In experiments on V2O3 (R-3c), the ordered moment is 1.2 μB (for V). karelianite (vanadium trioxide) was studied in optB88-vdW, where its density of states within about 0.4 eV of the Fermi level equals 0.780 states/eV per atom, its spin polarisation near the Fermi level equals 48.14 % and its largest spin moment on one atom equals 1.145 μB.
A neutral Mn vacancy in MnFeCo2 (space group I-4m2) (32-atom cell) was studied in DFT-HSE06 (remark: doubtful: the run may have ended in a false, metastable or unconverged electronic or spin state), where its density of states within about 0.4 eV of the Fermi level equals 0.265 states/eV per atom, its spin polarisation near the Fermi level equals -31.87 % and its net spin moment of the cell equals 75.16 μB.
Ta substituting for W (site 1 of 2) in MgW4Ir5 (space group P4/mmm) (1 in 16) was studied in DFT-r2SCAN (remark: doubtful), where its density of states within about 0.4 eV of the Fermi level equals 0.547 states/eV per atom.
A neutral B interstitial in TaPt12Al3 (space group P4/mmm) (32-atom cell) was studied in DFT-r2SCAN, where its density of states within about 0.4 eV of the Fermi level equals 0.308 states/eV per atom.
In3AgTi4 (space group Fmmm, No. 69) was studied in DFT-PBEsol, where its density of states within about 0.4 eV of the Fermi level equals 1.024 states/eV per atom.
Within DFT-PBEsol, a neutral oxygen interstitial in PdCoSb2 (space group P-3m1, No. 164) (36-atom cell) is found to have a density of states within about 0.4 eV of the Fermi level of 0.580 states/eV per atom.
Within optB88-vdW, ordered Hf0.25Zr0.75N (space group C2/m, No. 12) is found to have a density of states within about 0.4 eV of the Fermi level of 0.319 states/eV per atom.
A neutral hafnium vacancy in Zr6HfSc (space group Amm2, No. 38) (32-atom cell) was studied in DFT-r2SCAN, where its density of states within about 0.4 eV of the Fermi level equals 0.999 states/eV per atom.
A substitutional germanium impurity at the niobium site in L12 Ru3Nb (25% Ge) was studied in MVS, where its density of states within about 0.4 eV of the Fermi level equals 1.066 states/eV per atom.
A substitutional lead impurity at the vanadium site in NbVO4 (space group C2/c, No. 15) (1 in 4) was studied in DFT-PBEsol, where its density of states within about 0.4 eV of the Fermi level equals 0.340 states/eV per atom, its spin polarisation near the Fermi level equals 90.25 %, its net spin moment of the cell equals 5 μB and its largest spin moment on one atom equals 1.355 μB.
A substitutional yttrium impurity at the neptunium site in CuNpPO (space group P4/nmm, No. 129) (1 in 8) was studied in DFT (LDA), where its density of states within about 0.4 eV of the Fermi level equals 1.171 states/eV per atom, its spin polarisation near the Fermi level equals 91.97 %, its net spin moment of the cell equals 20.54 μB and its largest spin moment on one atom equals 2.600 μB.
Within GFN1-xTB (tight binding), 2H-NbSe2 (space group P63/mmc) (remark: doubtful: the average over energy may be far from the value at the Fermi level itself, and can even change the other way) is found to have a density of states within about 0.4 eV of the Fermi level of 1.135 states/eV per atom.
Within DFT-PBEsol, a neutral arsenic vacancy (site 1 of 2) in Al2GaN2As (space group P3m1, No. 156) (48-atom cell) is found to have a density of states within about 0.4 eV of the Fermi level of 0.146 states/eV per atom.
Within r2SCAN+D3(BJ)-ATM, Ti3B3N (space group Cmcm, No. 63) is found to have a density of states within about 0.4 eV of the Fermi level of 0.307 states/eV per atom.
CuAu5Mg4 (space group P4/mmm, No. 123) was studied in DFT-r2SCAN, where its density of states within about 0.4 eV of the Fermi level equals 0.259 states/eV per atom.
Within MS2, D03 Ta3W (space group Fm-3m, No. 225) is found to have a density of states within about 0.4 eV of the Fermi level of 1.022 states/eV per atom.